Computed values

| compound | space group | case | functional | result |
|---|---|---|---|---|
| TiRu3O8 | Immm, orthorhombic | 1s core orbital of oxygen, reference: IrO2, in space group 136 | r2SCAN meta-GGA | binding energy from the Fermi level 529.27 eV; binding energy shift -0.73 eV; initial state part of the shift -0.86 eV; screening part of the shift 0.13 eV |
| cubic perovskite SrRuO3 | - | 3d core orbital of ruthenium, reference: ruthenium, in space group 194 | r2SCAN meta-GGA | binding energy from the Fermi level 281.05 eV; binding energy shift 1.05 eV; initial state part of the shift 1.44 eV; screening part of the shift -0.39 eV |
| Ti5Te4 | I4/m, tetragonal | 2p core orbital of titanium, reference: titanium, in space group 194 | r2SCAN meta-GGA | binding energy from the Fermi level 453.22 eV; binding energy shift -0.58 eV; initial state part of the shift -0.16 eV; screening part of the shift -0.42 eV |
| four-layer hexagonal BaRuO3 | - | 3d core orbital of ruthenium, reference: ruthenium, in space group 194 | r2SCAN meta-GGA | binding energy from the Fermi level 280.78 eV; binding energy shift 0.78 eV; initial state part of the shift 1.21 eV; screening part of the shift -0.43 eV |
| Zr3Ge | P42/n, tetragonal | 3d core orbital of zirconium, reference: zirconium, in space group 194 | r2SCAN meta-GGA | binding energy from the Fermi level 178.61 eV; binding energy shift -0.19 eV; initial state part of the shift -0.20 eV; screening part of the shift 0.01 eV |
| Mg2Ni | I4/mcm, tetragonal | 2p3/2 core orbital of magnesium | HSE06 hybrid DFT | binding energy from the Fermi level 49.04 eV |
| BaPtSi | P213, cubic | 4f core orbital of platinum, reference: platinum, in space group 225 | r2SCAN meta-GGA | binding energy from the Fermi level 72.05 eV; binding energy shift 0.98 eV; initial state part of the shift 0.10 eV; screening part of the shift 0.88 eV |
| Pd2Al | Pnma | Pd 3d core level, reference: palladium, in space group 225 | r2SCAN meta-GGA | binding energy from the Fermi level 336.37 eV; binding energy shift 1.29 eV; initial state part of the shift 0.64 eV; screening part of the shift 0.66 eV |
| SnNb3S6 | P6322 | S 2p core level, reference: 2H-TaS2, in space group 194 | r2SCAN meta-GGA | binding energy from the Fermi level 161.27 eV; binding energy shift 0.46 eV; initial state part of the shift 0.45 eV; screening part of the shift 0.01 eV |
| perovskite CaRuO3 | - | 2p core orbital of calcium, reference: calcium, in space group 225 | r2SCAN meta-GGA | binding energy from the Fermi level 345.11 eV; binding energy shift -1.09 eV; initial state part of the shift -2.91 eV; screening part of the shift 1.81 eV |
| Ta2B | I4/mcm, tetragonal | 4f7/2 core orbital of tantalum | HSE06 hybrid DFT | binding energy from the Fermi level 21.98 eV |
| NbPt2 | Immm, orthorhombic | 3d core orbital of niobium, reference: niobium, in space group 229 | r2SCAN meta-GGA | binding energy from the Fermi level 203.55 eV; binding energy shift 1.25 eV; initial state part of the shift 1.28 eV; screening part of the shift -0.04 eV |